Relaxed structures from a DFT study of an O vacancy near the interface of amorphous La2O3 on amorphous HfO2

They can include metastable forms and reference structures, such as a clean host or a free molecule. Learned potentials proposed many of the starting structures, and made any amorphous part.

A periodic cell (Hf40La36O133), relaxed in HSE06:
209
Lattice="11 0 0 0 11 0 0 0 24.8596" pbc="T T T"
La 2.009 9.231 0.058
O 4.441 6.177 0.262
Hf 9.634 7.137 0.267
O 8.276 2.163 0.354
La 1.181 4.761 0.461
O 0.557 7.481 0.71
La 7.586 10.538 0.899
O 0.806 10.89 0.917
La 4.491 1.979 1.017
O 8.927 8.558 1.429
O 0.259 2.996 1.512
La 7.602 4.332 1.455
O 5.973 8.587 1.514
O 9.485 5.678 1.677
O 2.907 8.584 2.022
O 5.969 0.597 2.248
O 3.927 3.642 2.44
La 4.052 5.897 2.737
O 1.492 5.638 2.872
O 6.377 5.724 2.903
La 0.844 0.697 3.058
La 0.733 7.85 3.09
La 4.633 9.72 3.209
La 7.772 7.611 3.319
O 9.591 0.281 3.548
O 8.136 3.451 3.508
La 10.561 4.16 3.592
O 3.243 0.59 3.734
La 7.526 1.205 4.066
O 9.838 7.67 4.408
O 6.913 9.534 4.353
O 1.03 9.789 4.399
O 0.989 2.567 4.522
La 3.483 2.792 4.615
O 4.16 5.085 4.984
O 4.153 8.369 5.077
O 5.767 2.323 5.297
La 6.566 4.577 5.28
O 7.366 6.726 5.583
La 9.846 9.974 5.564
O 10.054 4.276 5.815
La 2.743 10.535 6.065
O 8.344 0.764 6.223
La 2.96 6.743 6.418
La 6.304 8.665 6.483
La 9.625 6.429 6.579
O 2.715 1.908 6.735
O 0.756 7.355 6.689
La 0.314 2.481 6.81
O 0.552 10.771 7.004
O 5.113 10.602 7.118
O 8.719 8.632 7.415
La 6.573 1.511 7.483
O 6.832 3.915 7.534
O 3.04 8.766 7.752
O 1.27 4.048 8.099
O 3.948 5.576 8.108
La 3.476 3.335 8.454
La 0.765 8.898 8.459
O 9.426 6.168 8.971
O 5.933 8.054 9.003
La 4.407 10.008 9.285
O 4.555 1.35 9.538
O 7.659 2.013 9.543
La 7.854 4.402 9.559
La 8.234 8.167 9.63
La 4.205 6.675 10.023
O 2.128 10.271 10.021
La 0.54 5.07 10.112
O 1.843 7.138 10.08
O 10.186 9.413 10.227
La 9.426 0.696 10.289
O 2.587 3.597 10.589
O 9.765 3.605 10.703
La 2.007 1.242 11.02
O 5.878 4.12 11.082
La 6.073 1.796 11.338
O 7.722 6.117 11.599
O 3.984 8.57 11.594
La 1.374 8.741 11.731
O 8.312 1.219 12.211
O 0.009 1.129 12.286
O 4.404 5.878 12.346
O 3.833 1.599 12.429
O 10.799 7.066 12.378
O 7.759 9.572 12.414
O 0.989 4.686 12.542
Hf 6.382 5.185 12.767
La 9.753 3.163 12.93
La 3.144 3.882 12.86
La 8.678 7.686 13.133
O 2.067 10.722 13.22
O 7.239 3.385 13.338
Hf 4.243 7.691 13.35
O 2.235 7.497 13.611
O 6.042 0.794 13.679
O 6.233 7.199 13.69
Hf 8.05 10.997 13.718
Hf 0.75 6.182 13.889
Hf 3.909 0.363 14.068
Hf 0.435 0.476 14.23
O 9.907 9.844 14.228
O 4.415 9.415 14.45
O 5.237 4.404 14.481
O 9.586 1.437 14.616
O 1.274 2.285 14.592
O 10.587 4.557 14.76
O 7.909 5.868 14.836
O 2.389 5.03 14.932
Hf 6.308 2.529 14.951
O 4.186 2.034 15.086
O 10.298 7.226 15.063
O 4.46 7.046 15.502
O 7.633 8.984 15.464
O 7.47 0.821 15.74
Hf 6.555 7.124 15.76
O 2.672 10.866 15.893
Hf 1.119 3.695 15.982
O 8.069 3.365 16.08
Hf 4.133 4.881 16.137
Hf 9.694 8.892 16.121
Hf 9.371 5.422 16.161
O 10.992 0.049 16.283
O 5.081 0.003 16.445
Hf 3.942 9.077 16.425
Hf 9.292 1.433 16.726
O 5.456 3.048 16.875
O 2.905 3.423 16.885
O 0.392 5.655 16.904
Hf 6.809 10.277 17.034
O 8.665 7.185 17.066
Hf 3.774 1.541 17.179
O 10.689 2.909 17.188
O 5.938 5.581 17.222
O 2.219 8.365 17.207
O 5.747 8.454 17.231
O 8.809 10.426 17.448
O 3.349 6.03 17.646
Hf 1.456 10.344 17.587
O 10.85 8.934 17.774
Hf 7.109 3.675 17.887
O 1.87 1.38 18.062
O 8.758 4.887 18.075
O 7.89 1.837 18.233
Hf 1.432 6.589 18.304
O 3.494 10.315 18.256
O 1.431 4.502 19.015
Hf 4.836 6.25 18.975
O 6.246 10.325 18.979
O 10.101 1.061 19.088
O 4.633 1.694 19.133
Hf 0.582 2.628 19.177
Hf 8.892 6.523 19.209
O 8.481 8.506 19.243
Hf 9.849 10.02 19.337
O 0.922 10.349 19.586
O 6.847 6.513 19.659
O 10.866 6.944 19.657
O 4.453 4.553 19.843
O 7.035 3.442 19.889
Hf 4.47 10.798 19.94
O 2.723 6.639 20.082
O 4.779 7.95 20.067
Hf 6.682 8.629 20.143
O 9.959 3.285 20.335
Hf 8.445 1.871 20.354
Hf 5.261 2.844 20.798
Hf 2.438 4.676 20.826
O 8.495 10.774 20.79
O 1.72 2.609 20.86
O 3.153 9.655 21.137
O 10.354 9.127 21.238
O 9.075 5.87 21.278
O 5.739 9.963 21.388
O 0.652 5.197 21.509
Hf 1.23 9.953 21.485
O 4.131 1.062 21.643
O 6.716 1.683 21.637
Hf 3.614 7.657 21.825
O 7.56 7.966 21.795
Hf 10.834 7.015 21.926
O 3.726 3.496 22.036
Hf 10.139 4.029 22.304
O 6.109 4.243 22.3
O 9.098 2.189 22.425
O 1.548 8.128 22.417
Hf 7.355 5.948 22.458
Hf 8.576 9.585 22.532
O 3.007 5.852 22.559
O 1.117 0.42 22.731
O 5.384 6.698 22.66
Hf 2.458 2.043 22.844
Hf 5.012 10.734 23.101
O 9.689 8.072 23.312
O 0.647 3.1 23.388
O 8.391 4.402 23.399
Hf 7.286 2.576 23.472
Hf 4.495 4.782 23.598
O 4.129 8.844 23.622
O 10.613 5.741 23.657
O 6.713 9.464 23.811
O 9.114 10.706 23.997
O 3.403 0.611 24.128
O 6.085 0.991 24.186
O 3.071 3.439 24.403
O 7.439 6.651 24.398
La 10.492 1.436 24.626
Hf 5.704 7.756 24.605
O 5.859 3.628 24.754

A periodic cell (Hf40La36O133, charge -2), relaxed in HSE06:
209
Lattice="11 0 0 0 11 0 0 0 24.8596" pbc="T T T"
O 4.392 6.154 0.292
Hf 9.591 7.127 0.34
O 8.195 2.191 0.364
La 1.186 4.836 0.445
O 0.482 7.476 0.848
O 0.542 10.935 0.849
La 7.513 10.538 0.858
La 4.433 1.912 1.108
O 8.749 8.57 1.369
O 0.257 3.004 1.464
O 5.792 8.588 1.52
La 7.383 4.316 1.587
O 9.339 5.634 1.685
O 2.747 8.942 1.878
O 6.017 0.559 2.266
O 4.489 3.658 2.518
O 1.586 5.519 2.72
La 4.109 5.935 2.863
La 0.882 0.776 2.958
O 6.43 5.843 3.049
O 3.327 0.859 3.145
La 4.507 9.727 3.157
La 1.121 7.853 3.339
La 7.813 7.674 3.39
La 10.529 4.127 3.497
O 8.088 3.422 3.571
O 9.662 0.443 3.753
La 7.463 1.125 4.122
O 6.666 9.47 4.301
O 1.098 2.627 4.421
O 3.402 7.786 4.397
O 9.954 7.865 4.365
O 1.224 9.997 4.423
La 3.597 2.776 4.559
O 4.213 4.99 5.08
O 5.82 2.3 5.368
La 6.62 4.616 5.368
La 10.068 9.996 5.573
O 10.132 4.334 5.724
O 7.495 6.826 5.689
O 7.989 0.212 6.24
La 2.746 10.556 6.207
La 2.94 6.564 6.501
O 0.798 7.448 6.528
La 9.712 6.458 6.59
O 2.817 1.926 6.693
La 6.808 9.025 6.651
La 0.521 2.741 6.764
O 5.067 10.544 7.06
O 0.668 10.719 7.105
O 6.968 3.889 7.514
O 9.06 8.645 7.523
La 6.548 1.487 7.584
O 3.08 8.712 7.683
O 1.573 4.453 7.762
O 4.24 5.539 8.148
La 3.587 3.362 8.439
La 0.771 8.799 8.477
O 9.589 6.151 8.972
O 6.049 8.014 9.081
La 4.501 9.929 9.281
O 4.616 1.337 9.472
O 7.686 2.123 9.594
La 7.903 4.464 9.552
La 8.297 8.229 9.759
O 2.199 10.231 10.006
La 0.583 5.011 10.073
La 4.303 6.616 10.055
O 1.903 7.095 10.052
La 9.454 0.743 10.188
O 10.298 9.427 10.31
O 2.688 3.685 10.551
O 9.728 3.765 10.822
La 2.021 1.234 10.896
O 5.888 4.134 11.093
La 6.114 1.761 11.303
O 7.716 6.142 11.633
O 4.032 8.551 11.616
La 1.414 8.725 11.712
O 8.35 1.173 12.187
O 0.07 1.169 12.282
O 3.818 1.568 12.392
O 4.423 5.861 12.393
O 10.818 7.067 12.399
O 7.754 9.508 12.437
O 1.031 4.68 12.542
La 3.165 3.854 12.831
Hf 6.395 5.159 12.777
La 9.759 3.157 12.938
La 8.697 7.65 13.176
O 2.066 10.662 13.242
O 7.244 3.353 13.347
Hf 4.264 7.679 13.369
O 2.258 7.484 13.627
O 6.042 0.768 13.662
O 6.246 7.179 13.734
Hf 8.053 10.972 13.688
Hf 0.776 6.168 13.885
Hf 3.901 0.343 14.032
Hf 0.434 0.462 14.19
O 9.906 9.828 14.217
O 5.25 4.38 14.499
O 4.429 9.409 14.47
O 9.582 1.41 14.615
O 1.283 2.248 14.628
O 10.605 4.552 14.766
Hf 6.304 2.494 14.943
O 2.401 5.007 14.938
O 7.924 5.844 14.872
O 4.183 1.999 15.072
O 10.321 7.218 15.09
O 4.464 7.034 15.529
O 7.645 8.957 15.493
O 7.464 0.79 15.73
Hf 6.563 7.104 15.787
O 2.688 10.851 15.909
Hf 1.128 3.674 15.983
O 8.073 3.327 16.082
Hf 4.133 4.869 16.139
Hf 9.708 8.899 16.118
Hf 9.395 5.412 16.181
O 10.984 0.008 16.267
Hf 3.942 9.072 16.438
O 5.088 10.993 16.482
Hf 9.279 1.426 16.706
O 5.452 3.018 16.869
O 2.911 3.409 16.894
O 0.401 5.637 16.915
Hf 6.813 10.261 17.049
O 8.68 7.171 17.085
Hf 3.761 1.519 17.173
O 10.676 2.901 17.182
O 5.927 5.558 17.244
O 2.213 8.354 17.21
O 5.749 8.442 17.25
O 8.812 10.427 17.453
Hf 1.443 10.331 17.58
O 3.336 6.015 17.654
O 10.84 8.923 17.785
Hf 7.1 3.652 17.879
O 1.847 1.37 18.052
O 8.741 4.876 18.081
O 7.879 1.817 18.23
Hf 1.417 6.582 18.319
O 3.476 10.302 18.271
O 1.405 4.497 19.026
Hf 4.807 6.232 18.995
O 6.227 10.322 18.991
O 10.086 1.059 19.114
O 4.604 1.689 19.134
Hf 0.556 2.622 19.179
Hf 8.864 6.525 19.205
O 8.441 8.509 19.24
Hf 9.819 10.02 19.335
O 10.831 6.943 19.648
O 0.895 10.343 19.575
O 6.816 6.509 19.667
O 6.994 3.428 19.876
O 4.402 4.542 19.866
Hf 4.449 10.801 19.948
O 2.695 6.625 20.089
O 4.743 7.94 20.075
Hf 6.643 8.622 20.152
O 9.927 3.299 20.319
Hf 8.413 1.871 20.367
Hf 5.22 2.841 20.813
O 8.463 10.772 20.787
O 1.694 2.602 20.851
Hf 2.393 4.669 20.852
O 3.124 9.657 21.143
O 10.312 9.122 21.237
O 9.035 5.884 21.282
O 5.704 9.96 21.398
O 0.606 5.226 21.506
Hf 1.198 9.951 21.465
O 4.095 1.061 21.644
O 6.682 1.687 21.64
Hf 3.569 7.646 21.844
O 7.532 7.961 21.799
Hf 10.77 7.032 21.949
O 3.676 3.484 22.066
Hf 10.09 4.053 22.282
O 6.051 4.252 22.277
O 9.06 2.212 22.406
O 1.5 8.12 22.39
Hf 7.297 5.947 22.466
Hf 8.538 9.584 22.536
O 2.948 5.843 22.586
O 1.053 0.418 22.704
O 5.32 6.697 22.656
Hf 2.407 2.039 22.867
Hf 4.932 10.712 23.112
O 0.625 3.129 23.339
O 8.344 4.404 23.363
O 9.689 8.129 23.375
Hf 7.222 2.586 23.49
Hf 4.452 4.76 23.631
O 4.038 8.825 23.62
O 10.555 5.776 23.66
O 6.632 9.447 23.805
O 8.996 10.791 23.938
O 3.307 0.592 24.109
O 5.998 0.981 24.187
O 7.354 6.649 24.384
O 3.037 3.432 24.456
La 10.386 1.528 24.59
Hf 5.619 7.75 24.61
O 5.827 3.623 24.711
La 1.771 9.306 24.841

A periodic cell (Hf40La36O134), relaxed in r2SCAN:
210
Lattice="11 0 0 0 11 0 0 0 24.8596" pbc="T T T"
La 2.003 9.154 0.081
La 1.241 4.682 0.328
O 4.432 6.167 0.265
Hf 9.689 7.107 0.324
O 8.289 2.155 0.352
O 0.614 7.345 0.822
La 7.618 10.546 0.901
O 0.728 10.802 0.868
La 4.368 1.948 1.084
La 7.599 4.357 1.447
O 8.912 8.523 1.432
O 0.31 3.013 1.495
O 5.927 8.578 1.558
O 9.518 5.641 1.724
O 2.921 8.517 2.052
O 6.004 0.601 2.226
O 3.641 3.824 2.311
La 4.017 6.022 2.797
La 0.757 0.774 2.964
O 6.351 5.718 2.974
O 3.248 0.832 3.119
La 4.571 9.792 3.21
La 0.752 7.962 3.266
O 9.499 0.14 3.41
La 7.695 7.694 3.373
O 8.171 3.477 3.515
La 10.585 4.256 3.676
O 1.541 5.883 3.729
La 7.557 1.228 3.985
O 9.734 7.831 4.448
O 0.961 2.568 4.526
La 3.428 2.803 4.498
O 6.659 9.459 4.466
O 1.104 9.989 4.454
O 4.237 4.977 5.002
O 3.926 8.28 5.028
O 5.738 2.264 5.177
La 6.562 4.535 5.269
O 7.331 6.697 5.699
La 9.839 10.052 5.662
O 9.984 4.315 5.89
O 8.405 0.863 6.173
La 2.678 10.477 6.187
La 2.634 6.46 6.308
O 0.652 7.633 6.537
La 5.811 8.341 6.531
La 9.594 6.53 6.564
O 2.842 1.935 6.712
La 0.477 2.594 6.9
O 5.086 10.505 7.142
O 0.559 10.865 7.138
La 6.504 1.375 7.366
O 1.65 4.532 7.642
O 9.002 8.742 7.607
O 6.372 3.748 7.654
O 3.032 8.747 7.824
O 4.245 5.878 7.907
La 3.829 3.543 8.233
La 0.667 8.877 8.509
O 9.354 6.121 8.941
O 5.996 8.22 9.073
O 0.5 2.298 9.29
La 4.334 9.955 9.367
O 7.623 1.736 9.456
La 7.757 4.415 9.512
O 4.495 1.338 9.551
La 8.282 8.166 9.691
La 0.56 4.916 9.973
La 3.981 6.637 9.987
O 1.688 7.113 10.027
O 2.049 10.319 10.023
La 9.692 0.972 10.193
O 10.156 9.507 10.348
O 2.854 4.05 10.373
La 2.131 1.447 10.705
O 9.546 3.616 10.69
O 5.905 4.106 11.072
La 6.107 1.805 11.333
O 7.721 6.126 11.561
O 3.92 8.593 11.558
La 1.285 8.853 11.767
O 8.372 1.206 12.141
O 0.124 1.287 12.231
O 4.434 5.91 12.328
O 3.826 1.656 12.394
O 0.973 4.657 12.446
O 10.765 7.07 12.351
O 7.633 9.585 12.35
La 3.163 3.93 12.805
Hf 6.393 5.209 12.755
La 9.712 3.23 12.935
La 8.661 7.726 13.111
O 7.222 3.372 13.312
Hf 4.24 7.724 13.321
O 2.07 10.69 13.252
Hf 8.055 0.005 13.644
O 6.042 0.805 13.637
O 2.233 7.491 13.569
O 6.236 7.217 13.672
Hf 0.744 6.181 13.825
Hf 3.891 0.39 14.024
O 9.896 9.873 14.118
Hf 0.452 0.551 14.15
O 4.438 9.449 14.42
O 5.245 4.42 14.46
O 9.6 1.478 14.576
O 1.323 2.294 14.63
O 10.619 4.582 14.744
O 7.931 5.866 14.788
Hf 6.312 2.519 14.938
O 2.402 5.041 14.893
O 10.334 7.256 15.032
O 4.202 2.038 15.071
O 7.666 8.982 15.431
O 4.465 7.072 15.477
O 7.496 0.811 15.692
Hf 6.572 7.129 15.739
O 2.726 10.892 15.904
O 8.085 3.37 16.049
Hf 1.144 3.723 15.99
Hf 4.145 4.899 16.114
Hf 9.386 5.44 16.145
Hf 9.738 8.932 16.066
O 0.002 10.996 16.208
Hf 3.972 9.096 16.404
O 5.124 0.025 16.468
Hf 9.307 1.434 16.683
O 5.474 3.049 16.862
O 2.93 3.441 16.882
O 0.396 5.675 16.901
O 8.682 7.192 17.038
Hf 6.843 10.274 17.025
Hf 3.786 1.542 17.164
O 10.697 2.905 17.163
O 5.957 5.591 17.186
O 2.241 8.373 17.163
O 5.776 8.456 17.215
O 8.842 10.433 17.432
O 3.356 6.046 17.626
Hf 1.47 10.338 17.556
O 10.87 8.912 17.746
Hf 7.128 3.674 17.868
O 1.874 1.373 18.041
O 8.783 4.883 18.054
O 7.911 1.829 18.2
Hf 1.438 6.623 18.288
O 3.509 10.294 18.265
O 1.439 4.505 18.989
Hf 4.853 6.26 18.951
O 6.273 10.325 18.976
O 10.131 1.043 19.088
O 4.643 1.689 19.125
Hf 0.594 2.628 19.158
Hf 8.906 6.518 19.193
O 8.496 8.502 19.221
Hf 9.873 10.005 19.324
O 6.864 6.51 19.624
O 0.952 10.303 19.567
O 10.876 6.948 19.655
O 4.479 4.559 19.813
O 7.06 3.436 19.87
Hf 4.493 10.788 19.934
O 2.73 6.645 20.076
O 4.797 7.95 20.066
Hf 6.703 8.624 20.138
Hf 8.458 1.854 20.341
O 9.964 3.286 20.308
O 1.741 2.601 20.827
Hf 5.282 2.841 20.776
Hf 2.45 4.676 20.804
O 8.507 10.752 20.778
O 10.361 9.105 21.239
O 3.18 9.65 21.161
O 9.081 5.849 21.278
O 5.767 9.955 21.396
O 0.664 5.194 21.493
Hf 1.246 9.934 21.475
O 4.145 1.057 21.641
O 6.728 1.673 21.621
Hf 3.634 7.639 21.834
O 7.582 7.937 21.79
Hf 10.843 7.01 21.929
O 3.749 3.502 22.001
Hf 10.13 4.029 22.273
O 6.138 4.231 22.295
O 9.107 2.183 22.406
O 1.56 8.109 22.427
Hf 7.375 5.935 22.488
Hf 8.588 9.558 22.525
O 3.007 5.838 22.572
O 1.099 0.437 22.675
O 5.401 6.679 22.665
Hf 2.498 2.011 22.794
Hf 5.013 10.705 23.111
O 0.666 3.117 23.355
O 8.411 4.384 23.42
O 9.723 8.071 23.357
Hf 7.274 2.555 23.48
Hf 4.526 4.765 23.597
O 4.136 8.812 23.636
O 10.628 5.729 23.65
O 6.72 9.43 23.821
O 9.097 10.725 23.958
O 3.375 0.569 24.111
O 6.07 0.98 24.182
O 3.092 3.379 24.343
O 7.444 6.621 24.436
La 10.498 1.423 24.561
Hf 5.71 7.742 24.635
O 5.863 3.623 24.759
